DFT results

- Mg7ZnO8 (P4/mmm), neutral O vacancy (site 3 of 4), 32-atom cell, from the pure elements: DFT (PBEsol) ΔE$_f$ 5.60 eV
- Sr4TaTi3O12 (Im-3m), neutral O vacancy (next to 1 Ta and 1 Ti), 40-atom cell, from the pure elements: r²SCAN+D3(BJ) ΔE$_f$ 6.79 eV
- La3Ir3Ga2 (P21/m), neutral Ga-on-Ir antisite (8-fold site), 32-atom cell, from the pure elements: SOGGA (remark: doubtful: it includes the strain energy of another functional's geometry) ΔE$_f$ 0.17 eV
- Pb$_2$SnS$_2$Te (P3m1), neutral Te-on-Pb antisite (site 2 of 4), 36-atom cell, from the pure elements: HSE06 hybrid DFT (remark: doubtful: the cell's symmetry or starting geometry may have kept it from a lower structure) ΔE$_f$ 1.57 eV
- NbRuAu (Cmcm), neutral Au-on-Nb antisite, 36-atom cell, from the pure elements: r2SCAN meta-GGA ΔE$_f$ 1.02 eV
- Ga$_5$AlP$_3$Sb$_3$ (Pmm2), neutral P vacancy (site 2 of 3), 24-atom cell, from the pure elements: PET-OMat-S (machine-learned potential) ΔE$_f$ 2.76 eV
- GaB2P3 (P3m1), neutral P vacancy (site 6 of 6), 48-atom cell, from the pure elements: DFT-LDA (remark: doubtful: it includes the strain energy of another functional's geometry) ΔE$_f$ 4.63 eV
- HfTi$_2$SiO$_8$ (Imm2), neutral Ti vacancy (site 2 of 2), 48-atom cell, from the pure elements: HSE06 hybrid DFT (remark: doubtful: it includes the strain energy of another functional's geometry) ΔE$_f$ 15.58 eV
- SbP (P$\bar{1}$), neutral Sb-on-P antisite, 36-atom cell, P-rich: r²SCAN+D3(BJ) (remark: doubtful: the cells may differ in a second way, such as a distortion that only some of them made, so their differences needn't come from the stated change) ΔE$_f$ 0.22 eV
- InAl$_5$As$_5$Sb (Cm), neutral As vacancy (site 2 of 5), 36-atom cell, from the pure elements: DFT-LDA (remark: doubtful: it includes the strain energy of another functional's geometry) ΔE$_f$ 3.34 eV
- GaAl$_4$B$_3$N$_8$ (Cm), neutral N vacancy (site 3 of 8), 32-atom cell, from the pure elements: r²SCAN+D4 ΔE$_f$ 5.24 eV
- VRh$_6$Ga (P4/mmm), neutral Rh vacancy (next to 2 Ga, 8 Rh and 2 V), 32-atom cell, from the pure elements: HSE06 hybrid DFT (remark: doubtful: it includes the strain energy of another functional's geometry) ΔE$_f$ 2.76 eV
- Ta2Nb2As5P3 (Cm), neutral As vacancy (next to 2 Nb, 3 P and 1 Ta), 36-atom cell, from the pure elements: optPBE-vdW ΔE$_f$ 2.77 eV
- Ta$_2$W$_4$CN$_5$ (P3m1), neutral W vacancy (site 1 of 4), 48-atom cell, from the pure elements: PET-MAD-S 1.6 (machine-learned potential) ΔE$_f$ -0.27 eV
- Mg$_6$LaSc (P4/mmm), neutral Sc-on-Mg antisite (next to 2 La, 10 Mg and 2 Sc), 32-atom cell, from the pure elements: r²SCAN+D3(BJ) ΔE$_f$ 0.55 eV
- TaWMo2 (P4/mmm), neutral Mo vacancy, 32-atom cell, from the pure elements: r²SCAN+SOC ΔE$_f$ 3.94 eV
- SnGe (R3m), neutral Ge vacancy (site 3 of 7), 42-atom cell, Ge-rich: r2SCAN meta-GGA ΔE$_f$ 1.82 eV
- Mg$_2$Hf$_2$Ti (I4/mmm), neutral Hf vacancy, 25-atom cell, from the pure elements: GAM (remark: doubtful: it includes the strain energy of another functional's geometry) ΔE$_f$ 3.06 eV
- GeSi11 (P31m), neutral Ge-on-Si antisite (site 4 of 5), 36-atom cell, Si-rich: HSE06 hybrid DFT (remark: doubtful: it includes the strain energy of another functional's geometry) ΔE$_f$ -0.14 eV
- TiFe$_6$Sn$_6$ (P6/mmm), neutral Fe vacancy, 39-atom cell, from the pure elements: r²SCAN+rVV10 (remark: not the ground state; doubtful: it includes the strain energy of another functional's geometry) ΔE$_f$ 0.67 eV
- Ga$_6$P$_4$AsSb (Pm), neutral P vacancy (site 2 of 4), 24-atom cell, from the pure elements: r2SCAN meta-GGA ΔE$_f$ 3.27 eV
- CsAg$_3$F$_6$ (P1), neutral Ag self-interstitial, 30-atom cell, from the pure elements: r²SCAN+D3(BJ) (remark: doubtful: it includes the strain energy of another functional's geometry) ΔE$_f$ -0.33 eV
- Cu$_3$BiS$_4$ (I$\bar{4}$2m), neutral H at an interstitial site, 32-atom cell, from the pure elements: r2SCAN meta-GGA ΔE$_f$ 0.18 eV
- Co$_2$PtNiAl$_4$ (R$\bar{3}$m), neutral Co vacancy, 32-atom cell, from the pure elements: HSE06 hybrid DFT (remark: doubtful: it includes the strain energy of another functional's geometry) ΔE$_f$ 1.10 eV